Au$_{3}$Al in Pmmn, No. 59 was studied in r2SCAN meta-GGA, where its resistivity times mean free path along worst axis equals 13.7 ×10⁻¹⁶ Ω m².

defect chalcopyrite HgAl$_{2}$Se$_{4}$ was studied in r2SCAN meta-GGA, where its mean Bader charge (Hg) equals 0.45 e, its mean Bader charge (Al) equals 2.22 e and its mean Bader charge (Se) equals -1.22 e.

C$_{3}$HO$_{6}$Tb in Pnma, No. 62 was studied in r²SCAN+rVV10, where its electron density of states mass equals 6.9 m_e, its effective density of conduction states at 300 K equals 4.5e+20 per cm³, its distance to the next conduction band equals 0.00 eV, its hole mass equals 2.6 m_e, its hole density of states mass equals 6.0 m_e and its effective density of valence states at 300 K equals 3.7e+20 per cm³.

Within r2SCAN meta-GGA, lanthanum tetraphosphate in C2/c, No. 15 is found to have an electrons per atom (filled shells, La 5d) of 1.0, a band centre from the valence band top (filled shells, La 5d) of -3.41 eV, an electrons per atom (filled shells, La 4f) of 0.2, a band centre from the valence band top (filled shells, La 4f) of -2.23 eV, an electrons per atom (filled shells, P 3p) of 1.1 and a band centre from the valence band top (filled shells, P 3p) of -5.48 eV.

Within r²SCAN+rVV10, C5H8N2O3 in P21 is found to have a gap slope with pressure of -105 meV/GPa, a theoretical gap slope with log volume of 1.95 eV, a theoretical least direct gap slope with log volume of 1.96 eV and a hydrostatic bulk modulus of 18.5 GPa.

Ba2LaAu6 in P6/mmm was studied in r2SCAN meta-GGA (remark: metallic, and in good metals electrons carry most of the heat), where its bulk over shear modulus equals 3.73, its longitudinal sound speed equals 2.72 km/s, its transverse sound speed equals 1.21 km/s, its mean sound speed equals 1.36 km/s, its Debye temperature equals 136 K and its minimum lattice thermal conductivity equals 0.32 W/(m K).

ScAsO$_{3}$ in R3m, No. 160 was studied in HSE06 hybrid DFT, where its theoretical band gap equals 5.66 eV.

Within HSE06 hybrid DFT, C$_{16}$H$_{28}$CuN$_{2}$O$_{10}$S$_{4}$ in P$\bar{1}$, No. 2 is found to have a sizes of the largest moments within atomic spheres (Cu) of 0.47 μB.

Within r²SCAN+rVV10, C$_{10}$H$_{7}$Br$_{2}$NO$_{2}$ in P$\bar{1}$, No. 2 is found to have a field gradient Vzz (N) of -5.15 ×10²¹ V/m², a field gradient's asymmetry (N) of 0.45, a quadrupole coupling size (N) of 2.54 MHz and a highest NQR line (N) of 2.20 MHz.

Within r2SCAN meta-GGA, ThMn$_{12}$ in I$\bar{4}$m2, No. 119 (remark: metallic, and in good metals electrons carry most of the heat) is found to have a bulk over shear modulus of 1.20, a longitudinal sound speed of 4.52 km/s, a transverse sound speed of 2.84 km/s, a mean sound speed of 3.13 km/s, a Debye temperature of 367 K and a minimum lattice thermal conductivity of 0.88 W/(m K).

Ca4MgTa3N8 in R-3m was studied in r2SCAN meta-GGA, where its energy of formation equals -1.42 eV per atom.

Pd$_{5}$Se in C2/m, No. 12 was studied in r2SCAN meta-GGA, where its mean interband ε2 from 800 to 2500 nm equals 46.

Within HSE06 hybrid DFT, Ag$_{2}$PbNpCl$_{8}$ in P$\bar{1}$, No. 2 is found to have a theoretical band gap of 2.25 eV.

BiSc$_{6}$Te$_{5}$ in C2/m, No. 12 was studied in r²SCAN+rVV10, where its electrons per atom (filled shells, Bi 6s) equals 1.7, its band centre from the Fermi level (filled shells, Bi 6s) equals -11.70 eV, its electrons per atom (filled shells, Bi 6p) equals 4.0, its band centre from the Fermi level (filled shells, Bi 6p) equals -3.06 eV, its electrons per atom (filled shells, Sc 3d) equals 2.0 and its band centre from the Fermi level (filled shells, Sc 3d) equals -2.79 eV.

Ba8Bi4OF2 in I4/mmm was studied in r²SCAN+rVV10, where its bulk modulus equals 38 GPa.

Hf$_{5}$NbC$_{5}$ in C2/m, No. 12 was studied in r2SCAN meta-GGA, where its elastic constant (C11) equals 453 GPa, its elastic constant (C12) equals 104 GPa, its elastic constant (C13) equals 125 GPa, its elastic constant (C22) equals 484 GPa, its elastic constant (C23) equals 104 GPa and its elastic constant (C33) equals 442 GPa.

Y4Au3Ga in Pmm2 was studied in r2SCAN meta-GGA, where its elastic constant (C44) equals 46.7 GPa, its elastic constant (C55) equals 3.4 GPa and its elastic constant (C66) equals 49.9 GPa.

Ba2YCu2CoO7 in Pmmm was studied in r²SCAN+U shifted to the HSE06 gap, where its theoretical onset above band gap equals 0.54 eV, its onset of direct absorption at 10 per μm equals 2.38 eV, its direct absorption at 589 nm equals 2.4 per μm and its efficiency of an ideal solar cell 0.5 μm thick by direct absorption equals 15.5 %.

Within r2SCAN meta-GGA, Ni$_{9}$Ge$_{2}$As in P4/mmm, No. 123 is found to have an interband ε2 (0.5 eV) of 27, an interband ε2 (0.75 eV) of 28, an interband ε2 (1 eV) of 47, an interband ε2 (1.25 eV) of 75, an interband ε2 (1.5 eV) of 59 and an interband ε2 (2 eV) of 25.

Within HSE06 hybrid DFT, olivine magnesium manganese silicate is found to have a sizes of the largest moments within atomic spheres (Mn) of 4.25 μB.

Sc$_{3}$Mg$_{3}$In$_{2}$ in Pm, No. 6 was studied in r2SCAN meta-GGA, where its colour CIELAB (L*) equals 80, its colour CIELAB (a*) equals 0.00, its colour CIELAB (b*) equals 4 and its colour CIELAB (C*) equals 4.

Sc$_{2}$AlCrS$_{6}$ in R3, No. 146 was studied in r2SCAN meta-GGA, where its energy of formation equals -1.59 eV per atom.

Within r²SCAN shifted to the HSE06 gap, Cs$_{2}$AgH$_{3}$ in C2/c, No. 15 is found to have a refractive index at long wavelengths of 1.82, an electronic permittivity of 3.32, a refractive index at 589 nm of 1.90, a birefringence at long wavelengths of 0.044, a birefringence at 589 nm of 0.050 and a Abbe number of 13.

CsK2Sn2Cl7 in Imm2 was studied in r²SCAN+rVV10 shifted to the HSE06 gap, where its onset of direct absorption at 1 per μm equals 2.84 eV, its theoretical onset above band gap equals 0.00 eV, its onset of direct absorption at 10 per μm equals 3.29 eV, its direct absorption at 589 nm equals 0.00 per μm and its efficiency of an ideal solar cell 0.5 μm thick by direct absorption equals 6.6 %.

Within r2SCAN meta-GGA, BaCu$_{12}$Si$_{6}$ in R$\bar{3}$m, No. 166 is found to have a states at the Fermi level of 0.28 per eV per atom.

Within r2SCAN meta-GGA, V6IrAl in Pm-3 is found to have a unscreened plasma energy of free electrons of 3.01 eV, a lowest plasmon of 17.54 eV, a plasmonic quality −ε1/ε2 at 633 nm of 0.14, a sunlight absorbed by an opaque piece of 34 %, a daylight through a 10 nm film of 13 % and a mean interband ε2 from 800 to 2500 nm of 64.

Ba$_{2}$AgAu$_{6}$Bi in C2/m, No. 12 was studied in r2SCAN meta-GGA, where its states at the Fermi level per eV per atom of its element (Ba 5d) equals 0.41, its states at the Fermi level per eV per atom of its element (Ag 4d) equals 0.045, its states at the Fermi level per eV per atom of its element (Au 5d) equals 0.055, its states at the Fermi level per eV per atom of its element (Bi 6s) equals 0.026 and its states at the Fermi level per eV per atom of its element (Bi 6p) equals 0.59.

La$_{3}$Co$_{2}$O$_{9}$ in Cc, No. 9 was studied in r²SCAN+U, where its net moment equals 0.00 μB per atom.

Within r²SCAN+U, Ba$_{3}$Mn$_{2}$TaO$_{9}$ in C2/m, No. 12 is found to have a mean spins with what they induce (Mn) of 3.5 μB.

Within r2SCAN meta-GGA, barium pernitride in C2/c, No. 15 is found to have a log moment slope with log volume of 0.48 and a hydrostatic bulk modulus of 56.0 GPa.

Within r²SCAN+U, Li$_{4}$CrPaO$_{6}$ in C2, No. 5 is found to have an energy above hull of 36 meV/atom, a density of 5.49 g/cm³ and a formation energy with spin-orbit coupling of -2.759 eV/atom.

CaRh3SnSi in P-6m2 was studied in r2SCAN meta-GGA, where its states at Fermi level with spin-orbit coupling equals 0.31 per eV per atom.